transition-state theory on r²SCAN+rVV10 gives the reaction SiH2Cl2(g) → SiHCl2* + H* (dissociative adsorption) at neighbouring atoms of two dimers in one row (bare Si and bare Si) on 2×1-reconstructed clean Si(001) (2.36 nm² simulation cell) (remark: this method missed its lab check on barriers; the path was followed in a higher electronic state) a common logarithm of the barrier-crossing frequency per free site, in s⁻¹, from the gas at 1 Torr and 400 °C of 1.9, a common logarithm of the barrier-crossing frequency per free site, in s⁻¹, from the gas at 1 Torr and 600 °C of 1.8, a common logarithm of the barrier-crossing frequency per free site, in s⁻¹, from the gas at 1 Torr and 800 °C of 1.8, a common logarithm of the barrier-crossing frequency per free site, in s⁻¹, from the gas at 1 Torr and 1000 °C of 1.9, a log10 of the rate coefficient in s⁻¹ for crossing the barrier out of the adsorbed state at 400 °C of 10.1 and a log10 of the rate coefficient in s⁻¹ for crossing the barrier out of the adsorbed state at 600 °C of 10.5. transition-state theory on RPBE//r²SCAN+rVV10 gives the etch step (*O)2SiF2 + CF2(g) → (*O)SiF2-CF2-*O (CF2 inserting into the Si-O back bond; once the site has reacted with 1 HF) on amorphous SiO2 with a surface OH density of 4.1 nm⁻² (initial bonds (Å) of one Si at the site: F 1.57, F 1.58, O 1.59, O 1.61, bond broken: 1.61 Å, cell area: 1.45 nm²) (remark: r2SCAN+rVV10 missed its lab check on barriers; one patch of a glass that a learned potential made; one site of one small amorphous model; the surface is metastable, as it has a lower form) a log10 of the elementary-step rate per free surface site in s⁻¹ from the gas at p = 1 Torr and T = 25 °C of -12.4, a log10 of the elementary-step rate per free surface site in s⁻¹ from the gas at p = 1 Torr and T = 250 °C of -6.7 and a log10 of the elementary-step rate per free surface site in s⁻¹ from the gas at p = 1 Torr and T = 600 °C of -3.5.